DFT results

## Hf2PdCu2 [P4/mbm], Cd incorporated on the Pd sublattice, sublattice concentration 1/6
PET-OMat-S (machine-learned potential) results
substitution energy E_sub: 0.97 eV

## TeSe2, Ta incorporated on the Te sublattice in a sheet, sublattice concentration 1/16
PBEsol results
remark: doubtful
substitution energy E_sub: -2.13 eV

## Ni8AgCu3Sn4 [P4/mmm], Sb incorporated on the Sn sublattice (next to 4 Ag, 2 Cu and 8 Ni), sublattice concentration 1/8
PET-OMat-S (machine-learned potential) results
substitution energy E_sub: 0.22 eV

## alpha-NiMoO4 [C2/m], Sb incorporated on the Ni sublattice (site 2 of 2), sublattice concentration 1/4
r2SCAN results
remark: doubtful
substitution energy E_sub: 2.51 eV

## RhCo3Sb12 [R-3], Bi incorporated on the Sb sublattice (next to 1 Co, 1 Rh and 2 Sb), sublattice concentration 1/24
r2SCAN results
substitution energy E_sub: 0.44 eV

## Rb2Cu2TiS4 [P4_2/mcm], Hg incorporated on the Cu sublattice, sublattice concentration 1/8
SOGGA11 results
remark: doubtful: it includes the strain energy of another functional's geometry
substitution energy E_sub: 1.41 eV

## Ba2TiNbO6 [Fm-3m], Pt incorporated on the Ti sublattice, sublattice concentration 1/4
HSE06 results
remark: doubtful: it includes the strain energy of another functional's geometry
substitution energy E_sub: 8.16 eV

## Cu7Zn [Fm-3m], Ga incorporated on the Zn sublattice, sublattice concentration 1/4
OFR2 results
remark: doubtful: it includes the strain energy of another functional's geometry
substitution energy E_sub: -0.14 eV

## LaIrAl6 [P4/mmm], Y incorporated on the La sublattice, sublattice concentration 1/4
PBEsol+SOC results
substitution energy E_sub: 0.46 eV

## RuPt2Al4 [R-3m], Co incorporated on the Pt sublattice, sublattice concentration 1/8
HSE06 results
remark: doubtful
substitution energy E_sub: 2.74 eV

## SrTa4O11 [P6322], Hf substituting for Ta (site 2 of 2), 1 in 8
mBEEF results
remark: doubtful: it includes the strain energy of another functional's geometry
substitution energy E_sub: 0.29 eV

## Tl2BiAsTe4 [P2/m], Ge substituting for As, 1 in 4
r²SCAN+SOC results
remark: doubtful: it includes the strain energy of another functional's geometry
substitution energy E_sub: -0.06 eV

## CaSnN2 [I-42d], P incorporated on the N sublattice, sublattice concentration 1/16
SCAN+rVV10 results
remark: doubtful: it includes the strain energy of another functional's geometry
substitution energy E_sub: 0.59 eV

## LaAuO [P4/nmm], Zn incorporated on the Au sublattice, sublattice concentration 1/16
vdW-DF2 results
remark: doubtful: it includes the strain energy of another functional's geometry
substitution energy E_sub: 0.67 eV

## Hg2SnSiAs4 [I-4], Li incorporated on the Hg sublattice (site 2 of 2), sublattice concentration 1/8
PET-OMAD-S (machine-learned potential) results
substitution energy E_sub: -0.96 eV

## GaS [R-3m], Cd incorporated on the Ga sublattice, sublattice concentration 1/14
SevenNet-l3i5 (machine-learned potential) results
remark: doubtful: it includes the strain energy of another functional's geometry
substitution energy E_sub: 0.95 eV